With DFT (r2SCAN), we obtain for LuRh4Al3 (Cmmm) a magnetic moment of 0.00 μB per atom.

With r2SCAN+U, we obtain for cubic SrVO3 (Pm-3m) a magnetic moment of 0.20 μB per atom.

With DFT (r2SCAN), we obtain for LiBaMn3N3 (P4/nmm) a magnetic moment of 0.00 μB per atom.

Calculations on CoMnF4 (I41md) with r2SCAN+U yield a magnetic moment of 0.00 μB per atom.

With r2SCAN+U, we obtain for Na3MnF6 (P-1) (remark: the magnetic order is undecided) a magnetic moment of 0.40 μB per atom.

Calculations on Rb3Mn4F12 (Im-3m) with DFT (r2SCAN) yield a magnetic moment of 1.00 μB per atom.

With DFT (PBE), we obtain for Hf5IrAu4 (P4/n) a magnetic moment of 0.00 μB per atom.

With r2SCAN+rVV10, we obtain for Th3PaSb5 (P63/mcm) a magnetic moment of 0.13 μB per atom.

With DFT (r2SCAN), we obtain for Cu3MnO4 (Pnnm) (remark: the magnetic order is undecided) a magnetic moment of 0.25 μB per atom.

Calculations on CsLuHf2O6 (P-3m1) with r2SCAN+rVV10 yield a magnetic moment of 0.00 μB per atom.

With DFT (r2SCAN), we obtain for ScBC2N2 (R-3m) a magnetic moment of 0.00 μB per atom.

Calculations on YOF (Imma) with DFT (r2SCAN) yield a magnetic moment of 0.00 μB per atom.